Computed values

Calculations on the interface of ZnO with Mg$_{0.1875}$Cd$_{0.0625}$Zn$_{0.75}$O, strained to ZnO (10$\bar{1}$0) with HSE06 with spin–orbit coupling (remark: this method failed a lab check: barrier for holes) yield a hole barrier from the first layer into the second of 0.155 eV.